1. bond scission in adsorbed C$_{2}$H$_{6}$ to give 2 CH$_{3}$* on Rh(211): harmonic transition-state theory on r2SCAN+rVV10//rev-vdW-DF2 (remark: the same calculation in rev-vdW-DF2 missed its lab check on barriers; the slab's lower magnetic state isn't used) log10 of the forward rate constant in s⁻¹ (200 °C) -2.8, log10 of the forward rate constant in s⁻¹ (300 °C) -0.2, log10 of the forward rate constant in s⁻¹ (400 °C) 1.7, log10 of the backward rate constant in s⁻¹ (300 °C, per site at unit coverages) -3.9, log10 of the reaction probability per collision from the gas (300 °C) -9.9
2. gas-phase dissociation TiPhCl3⁻ → TiCl3⁻ + Ph: ωB97M-V//ωB97X-D3(BJ) (remark: not checked against measurements) dissociation energy at 0 K 2.97 eV
3. N dangling bond bonded to two Si, close to the interface of Si$_{3}$N$_{4}$ on polar Al$_{0.25}$Ga$_{0.75}$N faces, 2.7 Å into the amorphous Si3N4 from interface 1, the metal face, (0001), of Al0.25Ga0.75N against Si3N4, total charge 0, reaction: N• + H2 → N-H + H: r2SCAN+rVV10 (remark: one path at one site in one model; the released atom ends up bonded, not free; not checked against measurements) forward barrier 0.19 eV, reverse barrier 1.66 eV, reaction energy (final less initial state) -1.47 eV
4. Ga$_{2}$O$_{3}$ in the amorphous state, O atom (neighbours Ga at 1.90 Å (which has 4 O), Ga at 1.93 Å (4 O), Ga at 1.99 Å (4 O); 2.31 Å from the defect) at an O vacancy holding one H (charge +1; as H on metal; the missing O was bonded to 3 Ga; nearest metals Ga at 1.7 Å, Ga at 2.0 Å, Ga at 2.0 Å, Ga at 2.9 Å and Ga at 3.1 Å): r2SCAN (remark: not checked against measurements; a learned potential made the glass; without the cell's charged background, about 0.2 eV higher per unit of positive charge; with the core hole its sign may differ) initial-state O 1s binding-energy shift (relative to its element's mean in the defect-free film) 1.48 eV, initial-state O 1s binding-energy shift (relative to the same atom without the defect) 0.91 eV
5. SiF₂I₂(a) → SiFI₂(a) + F(a) on the Si-terminated (112) face of the tetragonal polymorph of WSi₂: harmonic transition-state theory on RPBE//rev-vdW-DF2 (remark: a lower path, on which other bonds change too, may exist; the reactant is unbound in this method, so this means little) log10 of the forward rate constant in s⁻¹ (200 °C) 1.5, log10 of the forward rate constant in s⁻¹ (300 °C) 3.5, log10 of the forward rate constant in s⁻¹ (400 °C) 4.9
6. platinum (#225), Pt vacancy at an intrinsic stacking fault on the (111) plane: PBEsol on r2SCAN geometries (remark: not checked against measurements) segregation energy (on the site nearest the fault plane, negative if bound) 0.082 eV, segregation energy (on the lowest site near the fault, negative if bound) -0.034 eV
7. the gas-phase dissociation BCl(OEt)⁻ (in loosely held pieces) → BCl⁻ + OEt: ωB97M-V//ωB97X-D3(BJ) (remark: not checked against measurements; a structure keeps a stray imaginary mode) dissociation energy at 0 K 5.39 eV
8. Cr_Mo in free-standing monolayer 2H-MoS$_{2}$: rev-vdW-DF2 (remark: not checked against measurements) formation energy when neutral (from bcc Cr and bcc Mo) 0.77 eV
9. gas-phase reaction SiCl2(NMe2)2 → SiCl2(NMe2) + NMe2: a collision-limit estimate on r2SCAN-D4//PBE0-D3(BJ) (remark: not checked against measurements) log10 of an upper bound on the high-pressure rate constant in s⁻¹ (200 °C) -20.3, log10 of an upper bound on the high-pressure rate constant in s⁻¹ (300 °C) -13.2, log10 of an upper bound on the high-pressure rate constant in s⁻¹ (400 °C) -8.2
10. monoclinic hafnium oxide (#14), Mo-for-Hf substitution, charge -1, spin 3/2, about C1 symmetry, nucleus: O with 2 Hf at 2.00 to 2.11 Å and 1 Mo at 2.02 Å, 2.02 Å from the atom with the most spin: HSE06 isotropic ¹⁷O hyperfine coupling a 1.26 MHz, axial ¹⁷O hyperfine coupling b (A∥ = a + 2b) 1.87 MHz, quadrupole coupling eQVzz/h of ¹⁷O -1.50 MHz, field-gradient asymmetry η 0.58, net spin on the atom (in its Voronoi cell) 0.091 electrons, net s spin on the atom (in its PAW sphere) -0.001 electrons
11. Al(CH$_{3}$)$_{3}$/Mo(321) adsorption system: RPBE//rev-vdW-DF2 (remark: the same calculation in rev-vdW-DF2 missed its lab check on binding energies; some starts fell apart, so it may be short-lived) harmonic free energy of adsorption at 10 Pa (200 °C) 0.08 eV, harmonic free energy of adsorption at 10 Pa (300 °C) 0.36 eV, harmonic free energy of adsorption at 10 Pa (400 °C) 0.64 eV
12. 3-atom Ag cluster on TiN(111) terminated by a complete NH layer at the positions of the next N layer, lowest-energy 3D or upright configuration: r2SCAN+rVV10 (remark: an idealized termination) shortest Ag-Ag distance within the cluster 2.62 Å, shortest distance to a surface N atom 2.23 Å, net Bader charge on the cluster 0.45 e, net Hirshfeld spin moment on the cluster 0.0 μB, adhesion energy against the free cluster frozen in this shape (positive if bound) 1.77 eV